DFT results

| crystal | system | theory | remark | distance from 5-fold coordinated lead to the nearest sulfur atom [Å] | maximum Pb–S bond length for Pb with coordination number 5 [Å] | distance from 5-fold coordinated tin to the nearest sulfur atom [Å] | maximum Sn–S bond length for Sn with coordination number 5 [Å] |
|---|---|---|---|---|---|---|---|
| SnS-type PbSnS₂ monolayer, SnS side up and PbS side down | relaxed from a polar start | r2SCAN+rVV10 | not checked against measurements | 2.64 | 3.10 | 2.58 | 3.23 |